Calculated properties

r2SCAN+U+rVV10 run on TlCaMnBr5 (space group C2/c) finished: maximum sphere-projected spin moment = 4.43 μ_B
r2SCAN meta-GGA run on RbKFe4S6 (space group Amm2, #38) finished: per-atom electron population of the occupied S(3p) states = 4.8, VBM-referenced center of mass of the occupied S 3p partial DOS = -2.90 eV